Computed values

an O vacancy near the interface of SiO2 on the polar faces of Al0.25Ga0.75N, 4.4 Å into the amorphous SiO2 from interface 1, the metal face, (0001), of Al0.25Ga0.75N against SiO2, at a site bonded to 2 Si
functional: TASK
remark: one site in one model; includes a wider rearrangement of the stack; not converged with the cell's size; the same calculation in HSE06 missed its lab check
transition level above valence band of Al0.25Ga0.75N (+2/+1): 1.96 eV
transition level above valence band of Al0.25Ga0.75N (+1/0): 2.78 eV

V_N near the Si3N4/Al0.25Ga0.75N interface on the polar faces of Al0.25Ga0.75N, a-Si3N4, 5.0 Å from interface 1 on metal-polar Al0.25Ga0.75N(0001), site with 3 Si neighbours
functional: r2SCAN
remark: one site in one model; one charge is only metastable; the glass itself may hold the carrier; includes a wider rearrangement of the stack; its rebonding leaves an atom further out short of a bond; the same calculation in HSE06 missed its lab check
transition level above valence band of Al0.25Ga0.75N (+3/+1): 0.50 eV

O-vacancy defect near the interface between Al2O3 and Al0.25Ga0.75N(0001), 3.1 Å deep in a-Al2O3 on Ga-face Al0.25Ga0.75N (0001), interface 1, 3 Al neighbours
functional: TASK
remark: one site in one model; not converged with the cell's size; a lower structure may be missing; the same calculation in HSE06 missed its lab check
transition level above valence band of Al0.25Ga0.75N (+2/0): 2.86 eV